compound; space group; functional; result
Rb2Si10O21; No. 2; a learned potential, on slabs that it relaxed and DFT didn't; "average surface energy of the equilibrium crystal shape from slabs relaxed with a machine-learned potential rather than DFT 0.21 J/m^2; relative area of the predominant {hkl} family on the equilibrium crystal shape (ECS), from MLIP-optimized slabs without DFT reoptimization 72 %; equilibrium morphology flatness from MLFF-optimised slabs without DFT re-optimisation 4.37; elongation of the equilibrium crystal shape from slabs relaxed with a machine-learned potential rather than DFT 5.51; Wulff shape sphericity (MLIP-relaxed slabs, no DFT relaxation) 0.41"
MgTi2O10As2; No. 14; r2SCAN+rVV10; "ρ_calc 3.87 g/cm^3; E_compound − E_competing phases 38 meV atom⁻¹; cohesive energy Ec 5.48 eV per atom"
TiZnN2; No. 33; r2SCAN+rVV10; "ρ_calc 4.94 g/cm^3; E_compound − E_competing phases -40 meV atom⁻¹; cohesive energy Ec 5.15 eV per atom"
SnZrN2; No. 160; HSE; volume 16.6 Å³/atom